DFT results

L10-ordered MnGa, (101) slab, 8.7 Å film by GGA-PBE => net magnetic moment μ 1.4 μ_B/atom
Co3Si2 (space group P-6m2) by r²SCAN+rVV10 => net magnetic moment μ 0.5 μ_B/atom
BaCo2As2 (space group I4/mmm), (101) slab, 3.7 Å film by GGA-PBEsol => net magnetic moment μ 0.4 μ_B/atom
Co, thin (110)-oriented layer, about 8 Å thick, with Ni for the outermost Co by r²SCAN => net magnetic moment μ 1.5 μ_B/atom
Cr2SbTe (space group P-6m2) by r²SCAN => net magnetic moment μ 1.7 μ_B/atom
Mn2NiPtCl8, ultrathin sheet by GGA-PBEsol (remark: not the ground state) => net magnetic moment μ 1.0 μ_B/atom
CoCu3 (space group Pm-3m), (111) slab, 6.1 Å film by PW91 => net magnetic moment μ 0.3 μ_B/atom
VSe (space group P63/mmc) by r²SCAN+rVV10 (remark: not the ground state) => net magnetic moment μ 1.3 μ_B/atom
alpha-TiCl3 (space group R-3), ultrathin sheet, 2 layers by LDA => net magnetic moment μ 0.2 μ_B/atom
fcc Fe by PW91 => net magnetic moment μ 1.0 μ_B/atom; vs lab value: Fe (fcc, Fm-3m): saturation moment per atom = 2.5 μB (film, metastable fcc, epitaxial, high-spin, lattice constant 3.65 A)
GeCo (space group Pm-3m), (110) slab, 10.4 Å film by LDA => net magnetic moment μ 0.2 μ_B/atom
ScCoRh (space group Imma) by GGA-PBE (remark: doubtful) => net magnetic moment μ 0.2 μ_B/atom